First-principles data

r2SCAN ΔSCF on r2SCAN+rVV10 geometries gives a surface O atom (bonded to H and Zn; accepting 2 H bonds from O; level with the surface's top heavy atom; one of 4 alike) of hydroxylated wurtzite ZnO(10-10), with 3.0 terminal OH, 3.0 bridging OH and 3.0 H2O per nm² a binding energy Eb of the oxygen 1s level with respect to the vacuum level on a scale anchored to one measured peak of 536.17 eV, an O 1s core-level shift with respect to the substrate line of 1.22 eV, an initial-state O 1s chemical shift referenced to the substrate signal of -0.20 eV and a final-state term of ΔEB(O 1s) relative to the substrate peak of 1.42 eV. HSE06 on r2SCAN geometries predicts that Li_i in amorphous La₂Si₂O₇ (q = +1 e, Fermi level in mid-gap, arithmetic mean over the global-minimum sites of the cells) (remark: not checked against measurements; a learned potential made the glass; the glass settled further in some cells) has a solution energy relative to a free Li atom of -4.05 eV. B2GP-PLYP-D3(BJ)//ωB97X-D3(BJ) predicts that the gas-phase dissociative ionization e⁻ + CuCp(C2Me2) → Cu(C2Me2) + Cp⁺ + 2 e⁻ (C2Me2: 2-butyne) (remark: not checked against measurements) has a thermodynamic threshold energy at 0 K of 11.93 eV. DD-PBE0 on HSE06 geometries gives Cr on Si's site in 4H-SiC [P63mc] (4H polytype, charge 0, spin 1, on the quasi-cubic site of Si, about C3v symmetry, nucleus: Si with 4 C at 1.88 to 1.90 Å, 3.12 Å from the atom with the most spin, mean of 3 alike) a spin density integrated over the atom's Voronoi cell of 0.009 electrons. r2SCAN gives interstitial C in beta-Ga2O3 [C2/m] (net spin 1 μB at charge -1 and 0 μB at charge -2) (remark: this method missed its lab check) a (2-/-) level relative to the valence band maximum of 2.95 eV and a (2-/-) level's depth below the conduction band minimum of 0.08 eV. LAK on r2SCAN geometries predicts that a Ga atom (neighbours O at 1.83, 1.85, 1.95 and 1.96 Å; nearest metal Zn at 2.91 Å; 7.13 Å from the defect) at an O vacancy holding one H (charge 0; as H on metal; the missing O was bonded to 2 Ga and 1 Zn; nearest metals Ga at 1.9 Å, Zn at 1.9 Å, Ga at 2.5 Å, Ga at 3.2 Å and In at 3.4 Å) in amorphous mixed oxide of indium, gallium and zinc in the atomic proportions 1:3:2 (remark: a learned potential made the glass; this form is never the stable one in HSE06) has a s-projected atomic spin population (PAW sphere) of 0.002 electrons, a p component of the local spin magnetization in the PAW sphere of 0.002 electrons and a l = 2 spin population in the atom's PAW augmentation sphere of 0.000 electrons. PBEsol gives the (-103) twin boundary in monoclinic HfO2 (remark: not checked against measurements; a lower structure may exist; may depend on the cell's size) a W_sep of 2.10 J/m^2. r2SCAN + Boltzmann transport gives Cl-adsorbed bcc Mo(110), 1 Cl atom per simulation cell (slab cell with in-plane area A = 112 Å^2) (remark: this method missed its lab check) a drift-momentum loss fraction 1 − p on electron scattering (specular = 0) of 0.288, a surface-scattering contribution to the resistivity–thickness product per surface, thick-film limit, averaged over current directions of 3.04 μΩ cm nm, a dρ/d(1/t) per surface in the thick-film limit, J ∥ [001] of 3.43 μΩ cm nm, a dρ/d(1/t) per surface in the thick-film limit, J ∥ [11̄0] of 2.65 μΩ cm nm, a diffuse-scattering cross-section of a single defect of 20.5 Å² and a defect-induced increase in the resistivity-thickness product, scaled to a defect density of 1 nm⁻² of 2.16 μΩ cm nm. r2SCAN gives Li-site Ni in ferroelectric LiNbO₃ a r_min(Ni–O), charge state q = +3 of 1.87 Å, an off-centre displacement of the Ni atom at charge +3 of 0.25 Å, a r_min(Ni–O), charge state q = +1 of 2.03 Å, an off-centre displacement of the Ni atom at charge +1 of 0.16 Å, a r_min(Ni–O), charge state q = -1 of 1.83 Å and an off-centre displacement of the Ni atom at charge -1 of 0.85 Å. rev-vdW-DF2//r2SCAN+rVV10 predicts that SiMe4 adsorbed on dried amorphous SiO2, with strained, exposed Si and 1.4 free OH per nm² (molecular adsorption, coverage 0.69 nm⁻²) (remark: the same calculation in r2SCAN+rVV10 missed its lab check; one small patch, and a learned potential made the glass; the surface is metastable, as it has a lower form) has a binding energy to the surface (negative if bound) of -0.41 eV. HSE06 on r2SCAN geometries gives a Ga atom (neighbours O at 1.85, 1.87 and 1.89 Å; nearest metal In at 2.91 Å; 1.8 Å from the defect) with the most spin in its sphere at an O vacancy (charge +1; the missing O was bonded to 1 In and 2 Ga; nearest metals Ga at 1.8 Å, Ga at 2.0 Å, In at 2.3 Å, In at 3.3 Å and Ga at 3.5 Å) in a-InGaO (In:Ga = 1:2) (remark: not checked against measurements; a learned potential made the glass; it may ionize in a larger cell; this method's Ga and In couplings were 30 to 70% too small in two measured radicals; the isotropic part lacks core polarization; this form is never the stable one in HSE06) an isotropic ⁶⁹Ga hyperfine interaction A_iso of 2540 MHz, a ⁶⁹Ga principal hyperfine coupling (smallest in magnitude) of 2478 MHz, a gallium-69 principal hyperfine parameter A of intermediate magnitude of 2481 MHz and a ⁶⁹Ga HFC tensor principal value of greatest magnitude of 2661 MHz. scalar-relativistic ωB97M-V predicts that the N + N system (two neutral atoms in free space) (lowest state found, E(AB) − E(A) − E(B)) (remark: not checked against measurements) has an interaction energy at a separation of 0.05 Å of 10183.0 eV, an interaction energy at a separation of 0.07 Å of 6526.3 eV, an interaction energy at a separation of 0.1 Å of 3924.0 eV, an interaction energy at a separation of 0.125 Å of 2770.2 eV, an interaction energy at a separation of 0.15 Å of 2036.0 eV and an interaction energy at a separation of 0.2 Å of 1193.8 eV.